crystal, space group, theory, remark, magnetic moment [μB/atom]
VBaO3, Cmc2_1, r²SCAN+U, the magnetic order is undecided, 0.20
ZrCeSb, I4/mmm, r²SCAN, -, 0.00
KNaAg2C2O6, P1, r²SCAN, -, 0.00
Ba2LiNaH6, P-6m2, r²SCAN, -, 0.00